Calculated properties

At the SevenNet-l3i5 (machine-learned potential) level, AlGaMn4 (Cmmm, orthorhombic) (remark: doubtful: it relaxed to a cell whose proportions differ from the given one's by over 8%; without LO-TO splitting) shows a highest-frequency Γ mode without LO–TO splitting of 315 cm⁻¹.
According to PET-OMat-S (machine-learned potential), Tl5LaS4 (C2/m, monoclinic) (remark: without LO-TO splitting) has a highest-frequency Γ mode without LO–TO splitting of 243 cm⁻¹.